Simulation summary

Cu4CdZnSn2S8 (P-42m), substitutional lithium on the cadmium site by DFT-HSE06 => charge-state transition level (-/0) referenced to the VBM 0.06 eV, charge-state transition level (-/0) under the CBM 1.07 eV
Ba2WO3F4 (Cc), oxygen vacancy, site at 0.06 0.41 0.18, multiplicity 4, Wyckoff letter a by DD-RSH-CAM (remark: further charges may be stable) => charge-state transition level (+/2+) referenced to the VBM 4.57 eV, charge-state transition level (+/2+) under the CBM 2.83 eV, charge-state transition level (0/+) referenced to the VBM 6.55 eV, charge-state transition level (0/+) under the CBM 0.85 eV
Li2B6O9F2 (Cc), substitutional beryllium on the boron site, site at 0.04 0.37 0.6, multiplicity 4, Wyckoff letter a by r2SCAN with HSE06 band edges (remark: further charges may be stable) => charge-state transition level (-/0) referenced to the VBM 3.09 eV, charge-state transition level (-/0) under the CBM 5.03 eV
wurtzite-derived BeSiN2, silicon self-interstitial by DFT-HSE06 => charge-state transition level (2-/-) referenced to the VBM 5.54 eV, charge-state transition level (2-/-) under the CBM 0.96 eV
Sr2SnS4 (Ama2), tin on the sulfur site, 8c position, (x, y, z) = (0.05, 0.27, 0.16) by DD-RSH-CAM (remark: further charges may be stable) => charge-state transition level (-/0) referenced to the VBM 2.93 eV, charge-state transition level (-/0) under the CBM 1.39 eV, charge-state transition level (2-/-) referenced to the VBM 3.60 eV, charge-state transition level (2-/-) under the CBM 0.72 eV
β-Ga2O3 (C2/m), Fe on Ga's site next to Li on Ga's site by PBE0 => charge-state transition level (+/2+) referenced to the VBM 0.77 eV, charge-state transition level (0/+) referenced to the VBM 1.48 eV, charge-state transition level (-/0) referenced to the VBM 1.69 eV, charge-state transition level (2-/-) referenced to the VBM 2.17 eV
Mg2TeSe (I-42d), F on Se's site by r2SCAN+rVV10 with HSE06 band edges => charge-state transition level (0/+) referenced to the VBM 2.30 eV, charge-state transition level (0/+) under the CBM 0.97 eV, charge-state transition level (-/0) referenced to the VBM 2.63 eV, charge-state transition level (-/0) under the CBM 0.64 eV
h-BN (P63/mmc), substitutional silicon on the boron site by DFT-HSE06 (remark: The perfect crystal gains by a distortion that a defect or a carrier set off in another calculation, so it is probably unstable at 0 K, and these numbers are for the undistorted form) => charge-state transition level (0/+) referenced to the VBM 2.51 eV, charge-state transition level (0/+) under the CBM 2.36 eV, charge-state transition level (-/0) referenced to the VBM 3.12 eV, charge-state transition level (-/0) under the CBM 1.75 eV; vs experiment: BN (h-BN, P63/mmc): defect level below the conduction band = 1.2 eV (film, for Si, donor, approximate, measured above 700 K, temperature-dependent resistivity); BN (hexagonal, P63/mmc): defect level below the conduction band = 1.2 eV (film, for Si, donor, measured above 700 K, temperature-dependent resistivity)
anti-K2NiF4-type Ca4Sb2O, antimony on the oxygen site by r2SCAN+rVV10 with HSE06 band edges (remark: further charges may be stable) => charge-state transition level (2+/3+) referenced to the VBM 0.65 eV, charge-state transition level (2+/3+) under the CBM 0.90 eV, charge-state transition level (-/2+) referenced to the VBM 0.72 eV, charge-state transition level (-/2+) under the CBM 0.82 eV
tetragonal PbTeO3, substitutional holmium on the lead site by r2SCAN with HSE06 band edges (remark: 4f levels left out) => charge-state transition level (0/+) referenced to the VBM 3.21 eV, charge-state transition level (0/+) under the CBM 0.61 eV, charge-state transition level (-/0) referenced to the VBM 3.31 eV, charge-state transition level (-/0) under the CBM 0.51 eV
SrCaF4 (R-3m), S on F's site, site 6c at 0 0 0.13 by DFT-HSE06 (remark: further charges may be stable) => charge-state transition level (-/0) referenced to the VBM 4.84 eV, charge-state transition level (-/0) under the CBM 4.20 eV
Ca3SiO (Pnma), La on Ca's site, site 4c at -0.0 0.25 0.04 by r2SCAN with HSE06 band edges (remark: further charges may be stable) => charge-state transition level (0/+) referenced to the VBM 0.61 eV, charge-state transition level (0/+) under the CBM 0.00 eV